DFT results

| crystal | system | theory | remark | core-level Mo 3d5/2 binding energy (from the Fermi level, calibrated to one measured line) [eV] | core-level Mo 3d5/2 binding-energy shift (relative to the substrate's own line) [eV] | initial-state part of the Mo 3d5/2 shift (relative to the substrate's own line) [eV] | final-state (screening) part of the Mo 3d5/2 shift (relative to the substrate's own line) [eV] |
|---|---|---|---|---|---|---|---|
| clean Mo(110) | surface Mo atom (bonded to 10 Mo, and to Mo of the adsorbate; level with the adsorbate-free surface's top heavy atom) beside reacted MoF6 (split into F4Mo (on Mo) and 2 × F (on Mo)), surface concentration Γ = 0.89 nm⁻² | r2SCAN ΔSCF on r2SCAN+rVV10 geometries | its lab check passed, but had no case like this; other products may be lower | 227.59 | -0.31 | -0.32 | 0.01 |